- rhombohedral Ag2SnGeBr6 (R3, rhombohedral): PET-MAD-S 1.6+D3(BJ) (machine-learned potential) elastic stiffness coefficient c44 3.55 GPa, Poisson's ratio ν_H in the Hill approximation 0.409, longitudinal acoustic velocity (polycrystalline average) 1.985 km/s, polycrystalline shear wave velocity 0.777 km/s, Debye characteristic temperature from elastic data 83.52 K
- Cu3Ir4Si2 (P-3m1): MACE-MPA-0 (machine-learned potential) elastic stiffness coefficient c44 78.61 GPa, Poisson's ratio ν_H in the Hill approximation 0.354, longitudinal acoustic velocity (polycrystalline average) 4.929 km/s, polycrystalline shear wave velocity 2.340 km/s, Debye characteristic temperature from elastic data 334.2 K
- CsRbCa2Bi2 (P4mm): PET-MAD-S 1.6 (machine-learned potential) elastic stiffness coefficient c44 7.03 GPa, Poisson's ratio ν_H in the Hill approximation 0.226, longitudinal acoustic velocity (polycrystalline average) 2.564 km/s, polycrystalline shear wave velocity 1.526 km/s, Debye characteristic temperature from elastic data 142.3 K
- trigonal KNaCu2Se2 (P-3m1, trigonal): PET-OMAD-S+D3(BJ) (machine-learned potential) elastic stiffness coefficient c44 23.07 GPa, Poisson's ratio ν_H in the Hill approximation 0.244, longitudinal acoustic velocity (polycrystalline average) 4.231 km/s, polycrystalline shear wave velocity 2.461 km/s, Debye characteristic temperature from elastic data 299.8 K
- trigonal BaVSbO6 (P312, trigonal): PET-OMAD-S (machine-learned potential) elastic stiffness coefficient c44 32.38 GPa, Poisson's ratio ν_H in the Hill approximation 0.322, longitudinal acoustic velocity (polycrystalline average) 5.234 km/s, polycrystalline shear wave velocity 2.680 km/s, Debye characteristic temperature from elastic data 364.1 K
- hexagonal CuAg (P-6m2, hexagonal): EAM (force field) elastic stiffness coefficient c44 30.30 GPa, Poisson's ratio ν_H in the Hill approximation 0.366, longitudinal acoustic velocity (polycrystalline average) 4.064 km/s, polycrystalline shear wave velocity 1.866 km/s, Debye characteristic temperature from elastic data 254.2 K
- trigonal Ta3W2Ru (P3m1, trigonal): PET-MAD-S 1.6 (machine-learned potential) elastic stiffness coefficient c44 85.25 GPa, Poisson's ratio ν_H in the Hill approximation 0.319, longitudinal acoustic velocity (polycrystalline average) 4.336 km/s, polycrystalline shear wave velocity 2.235 km/s, Debye characteristic temperature from elastic data 293.2 K
- rhombohedral InGaNAs (R3m, rhombohedral): MACE-MPA-0 (machine-learned potential) elastic stiffness coefficient c44 23.38 GPa, Poisson's ratio ν_H in the Hill approximation 0.356, empirical-model Hv 3.553 GPa, longitudinal acoustic velocity (polycrystalline average) 4.249 km/s, polycrystalline shear wave velocity 2.010 km/s, Debye characteristic temperature from elastic data 250.2 K
- rhombohedral Zr2Mo2C3 (R-3m, rhombohedral): PET-OMat-S (machine-learned potential) elastic stiffness coefficient c44 85.15 GPa, Poisson's ratio ν_H in the Hill approximation 0.296, longitudinal acoustic velocity (polycrystalline average) 6.966 km/s, polycrystalline shear wave velocity 3.749 km/s, Debye characteristic temperature from elastic data 532.5 K
- tetragonal CrRh (P4/mmm, tetragonal): MACE-MPA-0 (machine-learned potential) elastic stiffness coefficient c44 151.5 GPa, Poisson's ratio ν_H in the Hill approximation 0.223, longitudinal acoustic velocity (polycrystalline average) 6.031 km/s, polycrystalline shear wave velocity 3.603 km/s, Debye characteristic temperature from elastic data 501.2 K
- rhombohedral In5Al3P4Sb4 (R3m, rhombohedral): PET-OMat-S (machine-learned potential) elastic stiffness coefficient c44 21.60 GPa, Poisson's ratio ν_H in the Hill approximation 0.288, empirical-model Hv 3.699 GPa, longitudinal acoustic velocity (polycrystalline average) 4.253 km/s, polycrystalline shear wave velocity 2.322 km/s, Debye characteristic temperature from elastic data 251.2 K
- hexagonal ZnNi2Cu3 (P6/mmm, hexagonal): PET-OMat-S (machine-learned potential) elastic stiffness coefficient c44 52.09 GPa, Poisson's ratio ν_H in the Hill approximation 0.302, longitudinal acoustic velocity (polycrystalline average) 5.231 km/s, polycrystalline shear wave velocity 2.785 km/s, Debye characteristic temperature from elastic data 394.5 K